First-principles data

compound & space group & method & remark & result & experiment \\
\hline
LiBC$_{2}$O$_{4}$F$_{2}$·2H$_{2}$O & No. 14 & r2SCAN+rVV10 & - & highest phonon frequency 3787 cm-1; highest longitudinal phonon frequency at gamma 3787 cm-1; mean phonon frequency 852 cm-1; Debye temperature of the mean phonon frequency 1634 K; widest phonon gap 1683 cm-1; zero point energy 158.4 meV/atom & - \\
Sr$_{6}$Sc$_{2}$Al$_{4}$O$_{15}$ & No. 5 & r2SCAN & - & highest phonon frequency 963 cm-1; highest longitudinal phonon frequency at gamma 962 cm-1; mean phonon frequency 353 cm-1; Debye temperature of the mean phonon frequency 678 K; widest phonon gap 98 cm-1; zero point energy 65.7 meV/atom & - \\
InSbO$_{4}$ & No. 65 & r2SCAN & - & highest phonon frequency 811 cm-1; highest longitudinal phonon frequency at gamma 811 cm-1; mean phonon frequency 377 cm-1; Debye temperature of the mean phonon frequency 723 K; widest phonon gap 0 cm-1; zero point energy 70.1 meV/atom & - \\
LiMnVF6 & P42nm & r2SCAN+U & - & highest phonon frequency 612 cm-1; highest longitudinal phonon frequency at gamma 611 cm-1; mean phonon frequency 280 cm-1; Debye temperature of the mean phonon frequency 538 K; widest phonon gap 0 cm-1; zero point energy 52.2 meV/atom & - \\
beta-TeI & - & r2SCAN+rVV10 & - & highest phonon frequency 183 cm-1; highest longitudinal phonon frequency at gamma 177 cm-1; mean phonon frequency 83 cm-1; Debye temperature of the mean phonon frequency 160 K; widest phonon gap 0 cm-1; zero point energy 15.5 meV/atom & TeI (α, P-1): Debye temperature = 111 K (calorimetric, low-temperature limit, from 1.5 to 5 K) \\
Na4LiCe3Se8 & R-3m & r2SCAN+rVV10 & - & highest phonon frequency 228 cm-1; mean phonon frequency 124 cm-1; Debye temperature of the mean phonon frequency 238 K; widest phonon gap 0 cm-1; zero point energy 23.1 meV/atom; isochoric specific heat at 298 K 0.335 J/(g K) & - \\
Tl$_{2}$Ni$_{3}$Se$_{4}$ & No. 69 & r2SCAN & may be too low, without LO-TO splitting & highest phonon frequency 300 cm-1 & - \\
Eu$_{2}$PdH$_{4}$ & No. 62 & r2SCAN & - & highest phonon frequency 1471 cm-1; mean phonon frequency 482 cm-1; Debye temperature of the mean phonon frequency 926 K; widest phonon gap 576 cm-1; zero point energy 89.7 meV/atom; isochoric specific heat at 298 K 0.284 J/(g K) & - \\
BaDy$_{2}$PdO$_{5}$ & No. 127 & r2SCAN & - & highest phonon frequency 716 cm-1; mean phonon frequency 280 cm-1; Debye temperature of the mean phonon frequency 538 K; widest phonon gap 126 cm-1; zero point energy 52.1 meV/atom; isochoric specific heat at 298 K 0.289 J/(g K) & - \\
CsHoZnTe$_{3}$ & No. 63 & r2SCAN+rVV10 & - & highest phonon frequency 198 cm-1; highest longitudinal phonon frequency at gamma 198 cm-1; mean phonon frequency 96 cm-1; Debye temperature of the mean phonon frequency 184 K; widest phonon gap 0 cm-1; zero point energy 17.9 meV/atom & - \\
2H-SnS2 & P-3m1 & r2SCAN+rVV10 & - & highest phonon frequency 362 cm-1; highest longitudinal phonon frequency at gamma 359 cm-1; mean phonon frequency 213 cm-1; Debye temperature of the mean phonon frequency 408 K; widest phonon gap 12 cm-1; zero point energy 39.6 meV/atom & - \\
SrRuF6 & P-1, #2 & r2SCAN & - & highest phonon frequency 673 cm-1; highest longitudinal phonon frequency at gamma 672 cm-1; mean phonon frequency 278 cm-1; Debye temperature of the mean phonon frequency 533 K; widest phonon gap 148 cm-1; zero point energy 51.7 meV/atom & - \\
melilite Sr$_{2}$CoSi$_{2}$O$_{7}$ & - & r2SCAN+U & - & highest phonon frequency 1064 cm-1; highest longitudinal phonon frequency at gamma 1061 cm-1; mean phonon frequency 414 cm-1; Debye temperature of the mean phonon frequency 795 K; widest phonon gap 162 cm-1; zero point energy 77.1 meV/atom & - \\
LaCuS2 & P21/c & r2SCAN & - & highest phonon frequency 311 cm-1; highest longitudinal phonon frequency at gamma 311 cm-1; mean phonon frequency 170 cm-1; Debye temperature of the mean phonon frequency 325 K; widest phonon gap 15 cm-1; zero point energy 31.6 meV/atom & - \\
SrIr$_{2}$Ge$_{2}$ & No. 139 & r2SCAN & - & highest phonon frequency 247 cm-1; mean phonon frequency 157 cm-1; Debye temperature of the mean phonon frequency 301 K; widest phonon gap 69 cm-1; zero point energy 29.1 meV/atom; isochoric specific heat at 298 K 0.191 J/(g K) & - \\
melilite-type Pr$_{2}$Be$_{2}$GeO$_{7}$ & - & r2SCAN & - & highest phonon frequency 1010 cm-1; highest longitudinal phonon frequency at gamma 1005 cm-1; mean phonon frequency 429 cm-1; Debye temperature of the mean phonon frequency 824 K; widest phonon gap 67 cm-1; zero point energy 79.8 meV/atom & - \\
YZr$_{4}$O$_{9}$ & No. 1 & r2SCAN & - & highest phonon frequency 691 cm-1; highest longitudinal phonon frequency at gamma 691 cm-1; mean phonon frequency 348 cm-1; Debye temperature of the mean phonon frequency 668 K; widest phonon gap 0 cm-1; zero point energy 64.8 meV/atom & - \\
Ca$_{2}$MnRhO$_{6}$ & No. 11 & r2SCAN+U & may be too low, without LO-TO splitting & highest phonon frequency 638 cm-1 & - \\
AgMgIrF$_{6}$ & No. 163 & r2SCAN & - & highest phonon frequency 552 cm-1; highest longitudinal phonon frequency at gamma 552 cm-1; mean phonon frequency 277 cm-1; Debye temperature of the mean phonon frequency 532 K; widest phonon gap 47 cm-1; zero point energy 51.6 meV/atom & - \\
Ca$_{3}$MgS$_{4}$ & No. 123 & r2SCAN & - & highest phonon frequency 389 cm-1; highest longitudinal phonon frequency at gamma 389 cm-1; mean phonon frequency 200 cm-1; Debye temperature of the mean phonon frequency 384 K; widest phonon gap 0 cm-1; zero point energy 37.2 meV/atom & - \\
NiIr2F9 & P321 & r2SCAN+U & may be too low, without LO-TO splitting & highest phonon frequency 655 cm-1 & - \\
Te$_{2}$Se & No. 160 & r2SCAN+rVV10 & - & highest phonon frequency 205 cm-1; highest longitudinal phonon frequency at gamma 205 cm-1; mean phonon frequency 98 cm-1; Debye temperature of the mean phonon frequency 187 K; widest phonon gap 0 cm-1; zero point energy 18.1 meV/atom & - \\
NiP & Pbca & r2SCAN & - & highest phonon frequency 394 cm-1; mean phonon frequency 254 cm-1; Debye temperature of the mean phonon frequency 487 K; widest phonon gap 25 cm-1; zero point energy 47.2 meV/atom; isochoric specific heat at 298 K 0.486 J/(g K) & - \\
MgCdZn$_{2}$Se$_{4}$ & No. 121 & r2SCAN+rVV10 & - & highest phonon frequency 329 cm-1; highest longitudinal phonon frequency at gamma 329 cm-1; mean phonon frequency 157 cm-1; Debye temperature of the mean phonon frequency 301 K; widest phonon gap 56 cm-1; zero point energy 29.2 meV/atom & - \\
GaC4N2H4Cl3 & C2/c & r2SCAN+rVV10 & - & highest phonon frequency 3208 cm-1; mean phonon frequency 884 cm-1; Debye temperature of the mean phonon frequency 1695 K; widest phonon gap 1551 cm-1; zero point energy 164.4 meV/atom; isochoric specific heat at 298 K 0.687 J/(g K) & - \\
Li$_{8}$NbO$_{6}$ & No. 2 & r2SCAN & - & highest phonon frequency 777 cm-1; highest longitudinal phonon frequency at gamma 777 cm-1; mean phonon frequency 411 cm-1; Debye temperature of the mean phonon frequency 788 K; widest phonon gap 14 cm-1; zero point energy 76.4 meV/atom & - \\
kyawthuite (BiSbO$_{4}$) & - & r2SCAN & - & highest phonon frequency 702 cm-1; highest longitudinal phonon frequency at gamma 702 cm-1; mean phonon frequency 340 cm-1; Debye temperature of the mean phonon frequency 653 K; widest phonon gap 20 cm-1; zero point energy 63.3 meV/atom & - \\
Ba$_{4}$Ga$_{6}$O$_{12}$S & No. 217 & r2SCAN & - & highest phonon frequency 832 cm-1; mean phonon frequency 314 cm-1; Debye temperature of the mean phonon frequency 602 K; widest phonon gap 161 cm-1; zero point energy 58.3 meV/atom; isochoric specific heat at 298 K 0.384 J/(g K) & - \\
Ga7AlP8 & F-43m & r2SCAN & - & highest phonon frequency 463 cm-1; highest longitudinal phonon frequency at gamma 449 cm-1; mean phonon frequency 258 cm-1; Debye temperature of the mean phonon frequency 496 K; widest phonon gap 48 cm-1; zero point energy 48.0 meV/atom & - \\
Pb2(CO3)Cl2 & P4/mbm & r2SCAN & - & highest phonon frequency 1572 cm-1; highest longitudinal phonon frequency at gamma 1572 cm-1; mean phonon frequency 350 cm-1; Debye temperature of the mean phonon frequency 672 K; widest phonon gap 305 cm-1; zero point energy 65.1 meV/atom & - \\
Ca$_{2}$BiInO$_{6}$ & No. 14 & r2SCAN & - & highest phonon frequency 654 cm-1; highest longitudinal phonon frequency at gamma 654 cm-1; mean phonon frequency 306 cm-1; Debye temperature of the mean phonon frequency 587 K; widest phonon gap 23 cm-1; zero point energy 56.9 meV/atom & - \\
21H-SiC & - & r2SCAN & - & highest phonon frequency 978 cm-1; highest longitudinal phonon frequency at gamma 978 cm-1; mean phonon frequency 602 cm-1; Debye temperature of the mean phonon frequency 1156 K; widest phonon gap 107 cm-1; zero point energy 112.0 meV/atom & SiC (3C, F-43m): zone-centre LO phonon = 972.7 cm⁻¹ (zero-pressure intercept of fit to pressure data, Raman scattering), Debye temperature = 1200 K (quoted as acoustic-phonon Debye temperature, approximate) \\